DFT results

| Formula | Space group | System | Theory | Remark | Result |
|---|---|---|---|---|---|
| Sc2Ga3AlN6 | C2/m | - | HISS+SOC | - | calculated band gap 3.6 eV |
| trigonal barium iridium aluminum oxide (BaIrAlO6) | P312 | neutral barium self-interstitial (Ba_i), 54-atom simulation cell, with respect to the elemental phases | PET-OMat-S (machine-learned potential) | - | defect formation energy -3.7 eV |
| Rb2KCoH6 | Fm-3m | (110) surface, 11.7 Å film | BEEF-vdW | - | electron affinity 2.5 eV |
| tetragonal Hf-Ti-Co-In compound HfTiCoIn (110) surface | P4mm | 8.4 Å slab | DFT-PBEsol | - | magnetic moment per atom 0.0 μB/atom |
| monoclinic Sc5SbSe5 | C2/m | - | DFT (LDA) | doubtful: it includes the strain energy of another functional's geometry | E_form -1.6 eV per atom |
| triclinic Cd2Zn4SeTe5 | P1 | antimony on the zinc site (Sb_Zn) (site 1 of 4), 1 of 8 replaced | rev-vdW-DF2 | - | substitution energy E_sub 2.2 eV |
| monoclinic Mg-Ag-Sn compound MgAg8Sn2 (110) surface | C2/m | 11.8 Å slab | HSE12s | - | calculated band gap 0.0 eV |
| rhombohedral Mn-Ga compound Mn3Ga4 | R-3m | - | PBEsol+DMFT | - | calculated band gap 0.0 eV |